Computed values

ScPt in Cmcm was studied in DFT (r2SCAN), where its absorption cross section per unit volume of a small sphere in water from 400 to 700 nm equals 24 μm²/μm³ and its absorption cross section per unit volume of a small sphere in water from 700 to 1350 nm equals 4.5 μm²/μm³.
Pd₃Bi₂S₂ in C2/m was studied in DFT (r2SCAN), where its absorption cross section per unit volume of a small sphere in water from 400 to 700 nm equals 16 μm²/μm³ and its absorption cross section per unit volume of a small sphere in water from 700 to 1350 nm equals 5.5 μm²/μm³.
Within r²SCAN+rVV10, Tl₄N₂Br₅ in C2/m is found to have an absorption cross section per unit volume of a small sphere in water from 400 to 700 nm of 4.9 μm²/μm³ and an absorption cross section per unit volume of a small sphere in water from 700 to 1350 nm of 8.8 μm²/μm³.
Nb₂VB₆ in P6/mmm was studied in DFT (r2SCAN), where its absorption cross section per unit volume of a small sphere in water from 400 to 700 nm equals 21 μm²/μm³ and its absorption cross section per unit volume of a small sphere in water from 700 to 1350 nm equals 3.1 μm²/μm³.
CaZrSb in P4/nmm was studied in r²SCAN+rVV10, where its absorption cross section per unit volume of a small sphere in water from 400 to 700 nm equals 12 μm²/μm³ and its absorption cross section per unit volume of a small sphere in water from 700 to 1350 nm equals 5.3 μm²/μm³.
Within r²SCAN+rVV10, Y₅Se₅S₂ in C2/m is found to have an absorption cross section per unit volume of a small sphere in water from 400 to 700 nm of 1.8 μm²/μm³ and an absorption cross section per unit volume of a small sphere in water from 700 to 1350 nm of 7.3 μm²/μm³.
Within DFT (r2SCAN), VH₂ in I4/mmm is found to have an absorption cross section per unit volume of a small sphere in water from 400 to 700 nm of 18 μm²/μm³ and an absorption cross section per unit volume of a small sphere in water from 700 to 1350 nm of 4.0 μm²/μm³.
Zr₂ZnGa₂ in C2/m was studied in DFT (r2SCAN), where its absorption cross section per unit volume of a small sphere in water from 400 to 700 nm equals 14 μm²/μm³ and its absorption cross section per unit volume of a small sphere in water from 700 to 1350 nm equals 6.1 μm²/μm³.
Y₃Ru₃Ga in Cmcm was studied in DFT (r2SCAN), where its absorption cross section per unit volume of a small sphere in water from 400 to 700 nm equals 14 μm²/μm³ and its absorption cross section per unit volume of a small sphere in water from 700 to 1350 nm equals 4.3 μm²/μm³.
Within DFT (r2SCAN), Y₁₂Pd₆In in Im3̄ is found to have an absorption cross section per unit volume of a small sphere in water from 400 to 700 nm of 22 μm²/μm³ and an absorption cross section per unit volume of a small sphere in water from 700 to 1350 nm of 5.0 μm²/μm³.
Within DFT (r2SCAN), ScPtAl4 in Cmcm is found to have an absorption cross section per unit volume of a small sphere in water from 400 to 700 nm of 12 μm²/μm³ and an absorption cross section per unit volume of a small sphere in water from 700 to 1350 nm of 4.0 μm²/μm³.
Within DFT (r2SCAN), Ca2Au4Al3Sn in P-4m2 is found to have an absorption cross section per unit volume of a small sphere in water from 400 to 700 nm of 23 μm²/μm³ and an absorption cross section per unit volume of a small sphere in water from 700 to 1350 nm of 4.6 μm²/μm³.
ordered Cu₇In₀.₅Ga₀.₅ in P4/mmm was studied in DFT (r2SCAN), where its absorption cross section per unit volume of a small sphere in water from 400 to 700 nm equals 27 μm²/μm³ and its absorption cross section per unit volume of a small sphere in water from 700 to 1350 nm equals 0.95 μm²/μm³.
LaPd4Cu in P-6m2 was studied in DFT (r2SCAN), where its absorption cross section per unit volume of a small sphere in water from 400 to 700 nm equals 16 μm²/μm³ and its absorption cross section per unit volume of a small sphere in water from 700 to 1350 nm equals 4.1 μm²/μm³.
LuAg₂ in I4/mmm was studied in DFT (r2SCAN), where its absorption cross section per unit volume of a small sphere in water from 400 to 700 nm equals 19 μm²/μm³ and its absorption cross section per unit volume of a small sphere in water from 700 to 1350 nm equals 8.1 μm²/μm³.
LaPt₄Zn in Cmmm was studied in DFT (r2SCAN), where its absorption cross section per unit volume of a small sphere in water from 400 to 700 nm equals 15 μm²/μm³ and its absorption cross section per unit volume of a small sphere in water from 700 to 1350 nm equals 4.9 μm²/μm³.